First-principles data

We ran HSE06 on the C–Ti complex (C_O–Ti_Hf) in monoclinic HfO2 and found that its complex binding energy for C_O^+4 + Ti_Hf^0 → (C_O–Ti_Hf)^+4 (isolated defects minus complex) is 0.77 eV, its complex binding energy for C_O^+2 + Ti_Hf^0 → (C_O–Ti_Hf)^+2 (isolated defects minus complex) is 1.74 eV and its complex binding energy for C_O^-2 + Ti_Hf^0 → (C_O–Ti_Hf)^-2 (isolated defects minus complex) is 0.70 eV.